Relaxed structures from a DFT study of the reaction CO* → C* + O* on Mo(110) precovered with 2.3 acac per nm²

They can include metastable forms and reference structures, such as a clean host or a free molecule. Learned potentials proposed many of the starting structures, and made any amorphous part.

A slab (C20H28Mo100O8), relaxed in rev-vdW-DF2 with the first 50 atoms held:
156
Lattice="13.6343 0 0 -4.5448 12.8545 0 0 0 25" pbc="T T F"
Mo 0 0 6
Mo 2.727 0 6
Mo 5.454 0 6
Mo 8.181 0 6
Mo 10.907 0 6
Mo -0.909 2.571 6
Mo 1.818 2.571 6
Mo 4.545 2.571 6
Mo 7.272 2.571 6
Mo 9.998 2.571 6
Mo -1.818 5.142 6
Mo 0.909 5.142 6
Mo 3.636 5.142 6
Mo 6.363 5.142 6
Mo 9.089 5.142 6
Mo -2.727 7.713 6
Mo 0 7.713 6
Mo 2.727 7.713 6
Mo 5.454 7.713 6
Mo 8.181 7.713 6
Mo -3.636 10.284 6
Mo -0.909 10.284 6
Mo 1.818 10.284 6
Mo 4.545 10.284 6
Mo 7.272 10.284 6
Mo 0.909 1.286 8.226
Mo 3.636 1.286 8.226
Mo 6.363 1.286 8.226
Mo 9.089 1.286 8.226
Mo 11.816 1.286 8.226
Mo 0 3.856 8.226
Mo 2.727 3.856 8.226
Mo 5.454 3.856 8.226
Mo 8.181 3.856 8.226
Mo 10.907 3.856 8.226
Mo -0.909 6.427 8.226
Mo 1.818 6.427 8.226
Mo 4.545 6.427 8.226
Mo 7.272 6.427 8.226
Mo 9.999 6.427 8.226
Mo -1.818 8.998 8.226
Mo 0.909 8.998 8.226
Mo 3.636 8.998 8.226
Mo 6.363 8.998 8.226
Mo 9.089 8.998 8.226
Mo -2.727 11.569 8.226
Mo 0 11.569 8.226
Mo 2.727 11.569 8.226
Mo 5.454 11.569 8.226
Mo 8.181 11.569 8.226
Mo 0.005 0.004 10.435
Mo 5.465 0.017 10.405
Mo 10.917 0.03 10.42
Mo 4.549 2.586 10.433
Mo 7.28 2.561 10.431
Mo 12.716 2.584 10.431
Mo -1.799 5.164 10.429
Mo -2.713 7.71 10.402
Mo 2.738 7.732 10.404
Mo 5.434 7.715 10.412
Mo 1.819 10.285 10.443
Mo 3.651 12.836 10.426
Mo 1.815 2.548 10.469
Mo 9.976 2.586 10.484
Mo 0.929 5.122 10.491
Mo 3.613 5.137 10.494
Mo 9.091 5.123 10.501
Mo 6.358 5.152 10.472
Mo 0.001 7.721 10.457
Mo 8.195 7.703 10.477
Mo -0.939 10.294 10.49
Mo 4.57 10.273 10.491
Mo 7.256 10.275 10.493
Mo 9.98 10.267 10.464
Mo -1.819 12.838 10.496
Mo 6.363 1.282 12.515
Mo 11.876 1.278 12.544
Mo -0.939 6.508 12.549
Mo 0.829 1.246 12.598
Mo 5.436 3.749 12.606
Mo 7.198 6.389 12.611
Mo 9.106 8.924 12.595
Mo 0.979 8.985 12.579
Mo 2.697 11.611 12.575
Mo 3.646 1.216 12.677
Mo 9.137 1.325 12.663
Mo 2.724 3.745 12.69
Mo 8.065 3.812 12.716
Mo 0.027 3.918 12.66
Mo 11.042 3.888 12.652
Mo 4.518 6.427 12.663
Mo 10.046 6.437 12.702
Mo 1.815 6.563 12.666
Mo 6.358 8.85 12.707
Mo -1.796 9.03 12.664
Mo 3.653 9.07 12.653
Mo -2.84 11.538 12.698
Mo 0.12 11.57 12.679
Mo 8.113 11.561 12.679
Mo 5.414 11.701 12.664
O 1.591 0.182 14.237
O 7.991 5.329 14.228
O 7.812 9.309 14.202
O 9.049 2.777 14.289
O 4.182 4.097 14.251
O 1.44 4.32 14.272
O 5.049 9.431 14.274
O -1.877 10.492 14.265
C 2.831 0.693 14.695
C 10.255 3.398 14.676
C 4.286 5.442 14.675
C 1.644 5.66 14.675
C 9.228 5.84 14.703
C 3.014 6.164 14.739
C 7.869 10.638 14.699
C 5.219 10.778 14.674
C -0.674 11.106 14.688
C 10.293 4.844 14.787
C 6.573 11.304 14.776
C -0.638 12.562 14.771
H 4.771 0.065 15.341
H 11.23 1.565 15.288
H 3.083 7.095 15.312
H 3.182 11.001 15.347
H 11.155 5.193 15.362
H -0.373 5.962 15.394
H 0.216 9.272 15.393
H 6.61 12.229 15.358
H 1.916 2.407 15.636
H 9.789 10.343 15.641
C 11.045 2.584 15.674
H 6.184 5.125 15.658
C 0.667 6.092 15.741
H 8.31 7.541 15.666
C 0.036 10.302 15.748
C 4.205 11.21 15.706
C 2.682 1.649 15.853
H 12.019 3.047 15.881
C 5.219 5.612 15.85
C 9.056 6.765 15.885
C 8.813 10.796 15.865
H 4.282 12.287 15.91
H 3.63 2.176 16.037
H 5.404 6.68 16.04
H 0.81 7.149 16.002
H 1.002 10.753 16.007
H 10.008 7.263 16.119
H 8.98 11.863 16.073
H 10.48 2.493 16.621
H 4.358 10.652 16.65
H 0.807 5.481 16.653
H -0.586 10.247 16.662
H 2.397 1.098 16.769
H 4.767 5.168 16.757
H 8.732 6.193 16.775
H 8.392 10.319 16.77
